DFT results

Task: estimate the OFR2 result for Ti2WSi2 [P4/mbm].
Answer: mean density of states in a window of roughly ±0.4 eV centred on EF 0.454 states/eV per atom

Task: estimate the r2SCAN+D3(BJ) result for P substituting for Sb (3-fold site) in Sb2AsSe2 [C2/m] (1 in 12).
Answer: substitution energy E_sub 0.51 eV

Task: estimate the DFT-PBEsol result for a neutral V_P center in Y₂PTe [R3̄m] (supercell of 28 atoms).
Answer: mean density of states in a window of roughly ±0.4 eV centred on EF 0.382 states/eV per atom

Q: What does r2SCAN+SOC give for a Zr_Hf center in ZnHf₂ [I4/mmm] (sublattice concentration 1/18) (remark: doubtful: it includes the strain energy of another functional's geometry)?
A: The substitution energy E_sub is 0.00 eV.

Q: What does DFT-PBEsol give for a (1 0 0) slab of W₆Ta [I4/mmm] (d_slab = 7.9 Å)?
A: The E_surf is 4.31 J/m^2.

Q: What does rVV10 give for MoWSSe₃ [Pmc2₁] (remark: without LO-TO splitting)?
A: The top zone-centre optical mode is 383 cm⁻¹.

Task: estimate the DFT-r2SCAN result for a (1 0 0) slab of AlCaSi [I4₁md] (d_slab = 12.6 Å).
Answer: work function φ 3.67 eV

Task: estimate the DFT-r2SCAN result for Ta5Al6 [Cmmm].
Answer: mean atomic volume 16.4 Å3/atom

Task: estimate the TM result for TaAgRb₂S₄ [Fddd] (remark: doubtful: it includes the strain energy of another functional's geometry).
Answer: E_form -1.08 eV atom⁻¹

Task: estimate the DFT-r2SCAN result for Mg substituting for In in rock-salt InN [Fm-3m] (1 in 16).
Answer: substitution energy E_sub -1.00 eV

Q: What does DFT-r2SCAN give for a neutral Mo_Se center (next to 2 Mo and 1 W) in MoWS₂Se₂ [Pmm2] (supercell of 24 atoms)?
A: The net spin magnetization integrated over the cell is 1.98 Bohr magnetons and the largest atomic spin magnetic moment is 1.790 Bohr magnetons.

Q: What does DFT-r2SCAN give for a Sb_Ge center in Mn₃GeC [R3̄m] (sublattice concentration 1/7)?
A: The mean density of states in a window of roughly ±0.4 eV centred on EF is 0.536 states/eV per atom, the spin polarization near the Fermi level is -48.57 %, the net spin magnetization integrated over the cell is 73.56 Bohr magnetons and the largest atomic spin magnetic moment is 3.329 Bohr magnetons.

Q: What does vdW-DF3-opt1 give for Rb2AgBiCl6 [I4/m]?
A: The calculated largest energy gap near the Fermi level is 2.017 eV and the calculated HOMO-LUMO gap is 2.017 eV.

Task: estimate the TM result for Fe₅Cr₃Mn₃Si₅ [R3m] (remark: doubtful).
Answer: spin polarization near the Fermi level 66.14 % and largest atomic spin magnetic moment 2.568 Bohr magnetons

Q: What does DFT-PBEsol give for a S_Se center (next to 3 Cd and 3 Pb) in CdPb₄Se₂Te₃ [Cm] (sublattice concentration 1/6)?
A: The substitution energy E_sub is 0.06 eV.

Task: estimate the SCAN result for WZr₂Hf₃Si₆C₁₂ [P31m] (remark: doubtful: it includes the strain energy of another functional's geometry).
Answer: E_form -0.11 eV atom⁻¹

Task: estimate the LAK result for a Ni_V center in AlB2-type vanadium diboride [P6/mmm] (sublattice concentration 1/8) (remark: doubtful: it includes the strain energy of another functional's geometry).
Answer: substitution energy E_sub 3.04 eV

Task: estimate the SevenNet-l3i5 (machine-learned potential) result for a (1 0 0) slab of Ni₄Co₃Mo [I4/mmm] (d_slab = 8.7 Å).
Answer: E_surf 2.36 J/m^2

Q: What does DFT-PBEsol give for the (100) surface of MgY4In3 [I4/mmm] (5.2 Å film)?
A: The work function φ is 3.53 eV.

Task: estimate the PBEsol+DMFT result for a Nb_Sb center (site 3 of 3) in hexagonal Sb₂Te [P3̄m1] (sublattice concentration 1/24).
Answer: largest long-lived d-shell local moment in the paramagnetic state 1.497 Bohr magnetons and largest unscreened (instantaneous) d-shell local moment 2.233 Bohr magnetons

Q: What does DFT-r2SCAN give for a La_Ca center in HfY₂CaAs₄ [P2/m] (sublattice concentration 1/4)?
A: The mean density of states in a window of roughly ±0.4 eV centred on EF is 0.133 states/eV per atom.

Task: estimate the DFT-r2SCAN result for a neutral Cr-on-Co antisite in Mg2CrCo3S8 [R-3m] (28-atom cell) (remark: not the ground state).
Answer: avg. 1NN radial relaxation around the defect (+ outward, − inward) 0.092 Å and maximum change in position of a host atom 0.095 Å

Q: What does DFT-HSE06 give for Co₃Ru₂ [Immm] (remark: doubtful: it includes the strain energy of another functional's geometry)?
A: The E_form is 0.02 eV atom⁻¹.

Task: estimate the SCAN result for InSbO₂ [R3̄m].
Answer: calculated VBM–CBM gap 0.00 eV

Q: What does r2SCAN+SOC give for Lu substituting for Sc in Sc2ZnAl3 [R-3m] (1 in 8) (remark: doubtful: it includes the strain energy of another functional's geometry)?
A: The substitution energy E_sub is 0.05 eV.

Task: estimate the rVV10 result for a 2D form of RhBr₃ (rhodium tribromide) [C2/m] (1 ML).
Answer: conduction band minimum below the vacuum level 4.83 eV

Q: What does DFT-PBEsol give for a neutral V_S center in SnGe₂STe₂ [P3m1] (supercell of 24 atoms) (remark: doubtful: the moment doesn't fit the electron count, so bands are partly filled on this k-mesh)?
A: The net spin magnetization integrated over the cell is 0.548 Bohr magnetons and the largest atomic spin magnetic moment is 0.037 Bohr magnetons.

Task: estimate the DFT-PBEsol result for the (100) surface of LaRhPF [P4/nmm] (3.9 Å film).
Answer: mean density of states in a window of roughly ±0.2 eV centred on EF 0.438 states/eV per atom

Task: estimate the DFT-r2SCAN result for a neutral Mgᵢ center in ZnCuPtY₃Mg₃ [P3] (supercell of 27 atoms).
Answer: mean density of states in a window of roughly ±0.4 eV centred on EF 0.632 states/eV per atom

Q: What does DFT-r2SCAN give for AlIn₃P₂SbAs [Cm]?
A: The mass per unit volume is 4.824 g/cm^3, the avg. NN distance rNN is 2.517 Å, the a-axis length is 8.522 Å, the unit-cell edge length b is 8.462 Å, the c-axis length is 6.016 Å and the lattice parameter β (conventional cell) is 90.31 °.

Q: What does r2SCAN+SOC give for a Mg_Pd center in PdSe₂ (palladium diselenide) [Pa3̄] (sublattice concentration 1/8) (remark: doubtful: it includes the strain energy of another functional's geometry)?
A: The substitution energy E_sub is -1.65 eV.

Task: estimate the DFT (LDA) result for the (010) surface of V2TiMoO8 [Immm] (9.8 Å film).
Answer: mean density of states in a window of roughly ±0.2 eV centred on EF 0.546 states/eV per atom, spin polarization near the Fermi level 30.44 % and largest atomic spin magnetic moment 1.554 Bohr magnetons